Computed values

HSEsol gives BaCd2N2 (P-3m1) a calculated VBM–CBM gap of 0.81 eV.
PBEsol predicts that MnAu5 (P-62m) (remark: without LO-TO splitting) has a highest phonon wavenumber at q = 0 (without LO–TO splitting) of 171 cm-1.